## WV2C (space group Cmcm)
PET-OMat-S (machine-learned potential) results
average volume per atom: 11.5 Å3/atom